Computed values

- Ga3NAs2 in P3m1: r²SCAN density of states N(E) averaged over approximately E$_F$ ± 0.2 eV 0.080 states/eV per atom
- OSc$_3$Ta in Pm$\bar{3}$m: SCAN+rVV10 density of states N(E) averaged over approximately E$_F$ ± 0.2 eV 1.269 states/eV per atom
- ZrV4Hf in F-43m, on the lattice of ZrV4W: PBEsol (remark: doubtful: the average over energy may be far from the value at the Fermi level itself, and can even change the other way) density of states N(E) averaged over approximately E$_F$ ± 0.2 eV 1.653 states/eV per atom
- Au$_2$Pd$_2$Zn in I4/mmm: HSE06 density of states N(E) averaged over approximately E$_F$ ± 0.2 eV 0.203 states/eV per atom
- B$_3$CMo$_6$ in Amm2, (001) in-plane biaxial strain of -1%: r2SCAN+D3(BJ)-ATM+SOC density of states N(E) averaged over approximately E$_F$ ± 0.2 eV 0.472 states/eV per atom, total energy per atom referenced to zero strain 2.844 meV atom⁻¹, mean in-plane stress σ$_∥$ (positive = tensile) -3.935 GPa
- BaAl2Sn2 in I4/mmm: rev-vdW-DF2 density of states N(E) averaged over approximately E$_F$ ± 0.2 eV 0.317 states/eV per atom
- PtTe in R3m: r²SCAN density of states N(E) averaged over approximately E$_F$ ± 0.2 eV 0.432 states/eV per atom
- TaMo2N3 in Amm2, on the lattice of TaNb2N3: HSE06 density of states N(E) averaged over approximately E$_F$ ± 0.2 eV 0.456 states/eV per atom